ScZrRh2 (P4/mmm) by r²SCAN (remark: doubtful) -> mean Fermi velocity 3.823 10⁵ m/s
VZn (P21/m) by optB88-vdW (remark: doubtful) -> mean Fermi velocity 2.243 10⁵ m/s
IrPt3 (Pm-3m), using the IrRh3 cell parameters by BLYP (remark: doubtful) -> mean Fermi velocity 3.947 10⁵ m/s
Cu3Cd (Pm-3m), using the Au3Cd cell parameters by N12-SX (remark: doubtful) -> mean Fermi velocity 14.42 10⁵ m/s
CsCl-type MnPd, (110) in-plane biaxial strain of -2% by mBEEF (remark: not the ground state; doubtful) -> mean Fermi velocity 5.782 10⁵ m/s
TaNbMn2 (P4/mmm), using the HfNbMn2 cell parameters by r²SCAN+rVV10 (remark: doubtful) -> mean Fermi velocity 5.034 10⁵ m/s
1T-CoTe2 by HSEsol+SOC (remark: doubtful) -> mean Fermi velocity 7.904 10⁵ m/s
trigonal BaSi2 (P-3m1), (11-20) in-plane biaxial strain of -1.5% by GGA-PBEsol (remark: doubtful) -> mean Fermi velocity 5.753 10⁵ m/s, resistivity times mean free path, ρλ (mean over directions) 19.52 10⁻¹⁶ Ω m²
Ag2SiSn (P4/mmm), using the Ag2GaSn cell parameters by r²SCAN (remark: doubtful) -> mean Fermi velocity 11.19 10⁵ m/s
Rh3Cu (P4/mmm), on the lattice of Ag3Cu by MS0 (remark: doubtful) -> mean Fermi velocity 3.590 10⁵ m/s
Pd2AgSn (P4/mmm) by GGA-PBEsol (remark: doubtful) -> mean Fermi velocity 6.837 10⁵ m/s
Ba3La (Pmm2) by mBEEF (remark: doubtful) -> mean Fermi velocity 2.016 10⁵ m/s